Computed values

GGA-PBEsol predicts that ordered Ba0.5Sr0.5PbO3 (space group #123) (remark: doubtful) has a near-Fermi-level density of states (DOS, window half-width ≈ 0.2 eV) of 0.113 states/eV per atom.